Computed values

C in Si(001) under +1.2% strain exposed to Bi at Δμ_Bi = −0.2 eV was studied in DFT-r2SCAN, where its surface formation energy equals 0.669 J/m², its Δμ at which the surface clears equals -1.02 eV and its chemical-potential margin to the nearest phase boundary equals 0.63 eV. Ge in Si(001) at −3% strain under Sb at Δμ = −0.3 eV was studied in VASP (PBE), where its surface formation energy equals 0.670 J/m², its Δμ at which the surface clears equals -0.811 eV and its chemical-potential margin to the nearest phase boundary equals 0.51 eV.